First-principles data

compound; space group; case; theory; result
Cs5HBr4(110); I4/mmm; 10.7 Å film; hybrid DFT (HSE06); specific surface energy 0.07 J/m2
CoNi3Cu2Al6; Amm2; neutral Ni vacancy (V_Ni) (site 1 of 3), 24-atom cell, from the pure elements; PET-OMat-S (machine-learned potential); ΔE_f 1.28 eV
Co2Pt2Ni3(001); I4/mmm; 12.2 Å film; PBEsol+DMFT; calculated E_gap 0.00 eV
HfO2; Pbcn; (100) surface, 9.8 Å film; r2SCAN+D3(BJ); VBM depth below vacuum 7.67 eV